Calculated properties

Compound  Symmetry  System  observed  Functional  Remark  Result
hexagonal Ge1 Ni3 Te2  P6$_{3}$/mmc, no. 194  -  -  HSE  -  theoretical band gap 0.0 eV
trigonal Al4 As3 In2 P3  P3m1, no. 156  +1.5% isotropic strain within the (0001) plane  -  optPBE-vdW  -  theoretical band gap 1.0 eV
UCo2Ge2  I4/mmm  +2.4% biaxial strain in the (001) plane  -  PBEsol+SOC  doubtful: the cells may be in different spin or electronic states, so their differences needn't come from the stated change  N(E) within ~0.2 eV of E$_{F}$ 1.342 states/eV per atom; largest local magnetic moment (spin contribution) 1.222 μ_B; max. abs. orbital moment on a single atom 1.985 μ_B
orthorhombic zinc aluminate (ZnAl$_{2}$O$_{4}$)  Cmcm, no. 63  -  ZnAl2O4 (gahnite, Fd-3m): shear modulus 95.1 GPa (Voigt-Reuss-Hill average, Brillouin scattering); ZnAl2O4 (spinel, Fd-3m): Young's modulus 242 GPa (ceramic, fully dense)  SevenNet-l3i5+D3(BJ) (machine-learned potential)  -  Hill-averaged shear modulus G$_{H}$ 83.86 GPa; Hill-averaged Young's modulus 221.0 GPa; Poisson's ratio ν$_{H}$ in the Hill approximation 0.318; polycrystalline P-wave velocity 7.944 km s⁻¹; isotropic aggregate V$_{S}$ 4.106 km s⁻¹; elastic Debye temperature θ$_{D}$ 664.3 K